We ran r2SCAN+rVV10 on the band of the Si-H stretch of SiH bonded to three Si (8 modes per cell) on 2×1-reconstructed (100) face of silicon with one hydrogen atom chemisorbed on every dimer atom (1.2 nm² surface cell) and found that its lowest harmonic frequency in the band is 2152 cm⁻¹, its highest harmonic frequency in the band is 2167 cm⁻¹, its band position in the harmonic approximation with the electric vector perpendicular to the surface is 2167 cm⁻¹ and its ω_harm (E ∥ surface) is 2154 cm⁻¹.
We ran r2SCAN+rVV10 on the band of the Hf-O stretch of OH bonded to Hf (the 3rd highest in wavenumber of 3 such; 2 modes per cell) at the reacting site before the step Hf-O-H* + SiCl4 → Hf-O-SiCl3* + HCl (earlier: HfCl4 binds at O-H and loses Cl as HCl, then H2O replaces the grafted group's Cl with OH, releasing HCl (three times)) on (101)-oriented alpha-cristobalite SiO₂ with 4.9 Q3 Si-OH surface sites per nm² (1.6 nm² surface cell) (remark: such values missed their lab check in r2SCAN+rVV10) and found that its lowest harmonic frequency in the band is 536 cm⁻¹, its highest harmonic frequency in the band is 552 cm⁻¹, its band position in the harmonic approximation with the electric vector perpendicular to the surface is 538 cm⁻¹ and its ω_harm (E ∥ surface) is 546 cm⁻¹.
When the band of the antisymmetric C-H stretch of CH3 bonded to Si (6 modes per cell) at the reacting site after the step N-H* + SiMe3Cl → N-SiMe3* + HCl on β-Si3N4(0001) with 6.0 NH2 and 6.0 NH per nm² (1.5 nm² cell) is calculated with r2SCAN+rVV10 (remark: such values missed their lab check in r2SCAN+rVV10; the product may have lower forms), the lowest harmonic frequency in the band is 3082 cm⁻¹ and the highest harmonic frequency in the band is 3098 cm⁻¹.
We ran r2SCAN+rVV10 on the band of the O-H stretch of weakly hydrogen-bonded OH bonded to two Al (2 modes per cell) at the reacting site after the step O-H* + SiMe3(NMe2) → O-SiMe3* + HNMe2 on surface-hydroxylated α-Al₂O₃(0001) with bridge-bonded OH at an areal density of 15.3 nm⁻² (1.4 nm² surface cell) (remark: such values missed their lab check in r2SCAN+rVV10; the product may have lower forms) and found that its lowest harmonic frequency in the band is 3852 cm⁻¹, its highest harmonic frequency in the band is 3877 cm⁻¹, its band position in the harmonic approximation with the electric vector perpendicular to the surface is 3866 cm⁻¹ and its ω_harm (E ∥ surface) is 3858 cm⁻¹.
We ran r2SCAN+rVV10 on the band of the O-H stretch of weakly hydrogen-bonded OH bonded to two Hf (2 modes per cell) at the reacting site after the step O-H* + HfCl4 → O-HfCl3* + HCl on (001) facet of monoclinic HfO₂ hydroxylated to 7.6 bridging OH sites per nm² (1.1 nm² surface cell) (remark: such values missed their lab check in r2SCAN+rVV10; the product may have lower forms) and found that its lowest harmonic frequency in the band is 3738 cm⁻¹ and its highest harmonic frequency in the band is 3750 cm⁻¹.